Mg<sub>2</sub>Zn<sub>4</sub>S<sub>5</sub>Se in Cm, No. 8, neutral vacancy on the S sublattice (V<sub>S</sub>) (site 5 of 5), 36-atom host supercell, chemical potentials taken from the elemental phases
functional: DFT (LDA)
remark: doubtful: it includes the strain energy of another functional's geometry
E<sub>f</sub>: 4.32 eV

Cs2HgF5 in P4/mmm, neutral F vacancy (5-fold site), 32-atom cell, from the pure elements
functional: BEEF-vdW
remark: doubtful: it includes the strain energy of another functional's geometry
E<sub>f</sub>: 0.99 eV

ordered Hg<sub>0.6</sub>Zn<sub>0.4</sub>Se in Cm, No. 8, neutral vacancy on the Hg sublattice (V<sub>Hg</sub>) (site 2 of 3), 30-atom host supercell, chemical potentials taken from the elemental phases
functional: DFT (r2SCAN)
remark: doubtful
E<sub>f</sub>: 2.09 eV

Mo3VS5Se3 in Pm, neutral Mo vacancy (site 1 of 3), 24-atom cell, from the pure elements
functional: TM
remark: doubtful: it includes the strain energy of another functional's geometry
E<sub>f</sub>: 5.62 eV

CaSnBr<sub>4</sub> in C2/m, No. 12, neutral Ca interstitial (Ca<sub>i</sub>), 36-atom host supercell, chemical potentials taken from the elemental phases
functional: DFT (r2SCAN)
remark: doubtful: it includes the strain energy of another functional's geometry
E<sub>f</sub>: -1.93 eV

BaCrP<sub>2</sub>O<sub>7</sub> in P-1, No. 2, neutral Ba interstitial (Ba<sub>i</sub>), 44-atom host supercell, chemical potentials taken from the elemental phases
functional: DFT (r2SCAN)
E<sub>f</sub>: 2.98 eV

HfPt<sub>2</sub>NiSi<sub>4</sub> in Pm, No. 6, neutral vacancy on the Pt sublattice (V<sub>Pt</sub>) (10-fold site), 32-atom host supercell, chemical potentials taken from the elemental phases
functional: DFT (LDA)
remark: doubtful: it includes the strain energy of another functional's geometry
E<sub>f</sub>: 1.67 eV

Nb<sub>5</sub>Fe<sub>4</sub>Si<sub>4</sub> in I4/m, No. 87, neutral antisite Fe on the Si sublattice (Fe<sub>Si</sub>), 26-atom host supercell, chemical potentials taken from the elemental phases
functional: DFT (r2SCAN)
remark: doubtful: the cells may be in different spin or electronic states, so their differences needn't come from the stated change
E<sub>f</sub>: 1.20 eV